Simulation summary

Formula & Symmetry & System & Theory & Result \\
\hline
Zr$_2$BeBN & R$\bar{3}$m & - & phonons alone in r²SCAN, at 300 K & electron MFP at room temperature from r²SCAN 21.4 nm \\
Cs12BaSn5I12 & P3m1 & - & r²SCAN & net magnetization 0.00 μ_B/atom \\
TlAcO3 & P21/m & - & r²SCAN & ρ 8.15 g/cc; energy relative to the most stable decomposition products 31 meV per atom; cohesion energy 5.02 eV per atom \\
ordered ZnSe$_{0.875}$S$_{0.125}$ & F$\bar{4}$3m & - & r²SCAN & effective mass of electrons 0.14 mₑ \\
TiWO$_5$ & P2$_1$/c & - & r²SCAN & ΔE$_f$ -2.72 eV per atom \\
PbY$_2$Mn$_3$Te$_{14}$ & P4mm & wavelength: 633, thickness: 10 & r²SCAN+rVV10, from the optical spectrum & plasma frequency of the conduction electrons 5.11 eV \\
Ga$_3$AsS$_3$ & Pmn2$_1$ & (120) slab & r²SCAN+rVV10 & surface energy per unit area 0.64 J/m² \\
BiVO4 & I-42m & - & r²SCAN, static, by perturbation theory & static Kurtz–Perry effective NLO coefficient d$_{KP}$ 13.70 pm/V; maximum co-polarised NLO coefficient d in the static limit 18.72 pm/V \\
Cu5Sc3Se7 & P3 & temperature: 300, bands: hse06, carriers: electrons, doping: 19 & AMSET without the carriers' screening of phonons (r²SCAN's bands fitted to HSE06's, with spin-orbit coupling) & AMSET electron drift mobility at room temperature 23 cm²/(V s); μ$_e$ (AMSET, 300 K, second-best axis) 23 cm²/(V s); relative contribution of polar optical phonons to electron scattering in the pure crystal at room temperature 96 %; inverse electron lifetime due to polar phonons in the impurity-free crystal at room temperature 67.1 per ps; AMSET-calculated mobility at room temperature for an electron concentration of 10¹⁹ cm⁻³ 18 cm²/(V s); electrical conductivity σ calculated with AMSET for 10¹⁹ cm⁻³ electron doping at room temperature 28 S/cm \\
Pt$_3$TeSe$_3$ & R3m & - & vdW-DF3-opt2 & ΔE$_f$ -0.34 eV per atom \\
Ba$_2$RuO$_5$ & I4mm & - & r²SCAN & phononic thermal conductivity κ$_{ph}$ parallel to the crystallographic a axis at room temperature from the BTE at the r2SCAN level 1.79 W m⁻¹ K⁻¹; lattice contribution to the thermal conductivity along b at room temperature (Boltzmann transport, r2SCAN meta-GGA) 1.79 W m⁻¹ K⁻¹; lattice thermal conductivity along [001] at room temperature obtained by solving the BTE with r2SCAN force constants 2.17 W m⁻¹ K⁻¹; thermal-conductivity-weighted median phonon mean free path at room temperature from r2SCAN BTE calculations 12.2 nm; isotope-pure κ$_{ph}$ at room temperature, averaged over directions (BTE, r2SCAN) 1.93 W m⁻¹ K⁻¹; 4ph scattering rate Γ$_{4ph}$ normalised by the total rate for heat-carrying modes at room temperature (BTE with r2SCAN force constants) 9.8 % \\
YAlTeO$_6$ & P312 & - & HSE & calculated E$_g$^dir 5.96 eV; calculated band gap with SOC 5.67 eV; ρ 5.31 g/cc; energy relative to the most stable decomposition products -22 meV per atom \\